We ran r²SCAN on Co21Sc2B6 (space group Fm-3m) and found that its nearest neighbours (Co–B) is 2.08 Å, its nearest neighbours (Co–Co) is 2.32 Å and its nearest neighbours (Sc–Co) is 2.49 Å. We ran r²SCAN on BiZnMg14 (space group Amm2) and found that its nearest neighbours (Mg–Zn) is 3.07 Å, its nearest neighbours (Mg–Mg) is 3.11 Å and its nearest neighbours (Mg–Bi) is 3.14 Å. We ran r²SCAN on U2C2S (space group C2/c) and found that its nearest neighbours (C–C) is 1.37 Å, its nearest neighbours (U–C) is 2.26 Å and its nearest neighbours (U–S) is 2.86 Å. We ran r2SCAN+U on MnMgTeO6 (space group P-31c) and found that its nearest neighbours (Mn–O) is 1.90 Å, its nearest neighbours (Te–O) is 1.92 Å and its nearest neighbours (Mg–O) is 2.15 Å. When CaTa2O11P2 (space group C2/c) is calculated with r²SCAN, the nearest neighbours (P–O) is 1.51 Å, the nearest neighbours (Ta–O) is 1.88 Å and the nearest neighbours (Ca–O) is 2.34 Å. When Al3Fe5Ca8O20 (space group P1) is calculated with r2SCAN+U, the nearest neighbours (Fe–O) is 1.85 Å, the nearest neighbours (Al–O) is 1.86 Å and the nearest neighbours (Ca–O) is 2.32 Å. We ran r²SCAN on Ir2NiMo (space group I4/mmm) and found that its nearest neighbours (Mo–Ir) is 2.67 Å and its nearest neighbours (Ni–Ir) is 2.67 Å. We ran r²SCAN on Sc2Co3Si (space group R-3m) and found that its nearest neighbours (Co–Si) is 2.41 Å and its nearest neighbours (Sc–Co) is 2.84 Å.